Computed values

With DFT (PBE), we obtain for the (11-20) facet of CdSnSb2 (R3m) (7.1 Å thick) an electronic density of states near the Fermi level (within about 0.2 eV) of 0.547 states/eV per atom.

With DFT (PBE), we obtain for AgSbSeTe (P3m1) a ΔH_f of -0.1 eV per atom.

Calculations on Li2PdH2 (Fmmm) with hybrid DFT (HSE06) yield a computed bandgap of 0.0 eV.

Calculations on a Pb dopant on a Na site in antiperovskite Na3OCl (site fraction 1/24) with LAK yield a computed max. energy gap near E_F of 1.465 eV and a computed gap between the highest occupied and lowest unoccupied levels of 0.000 eV.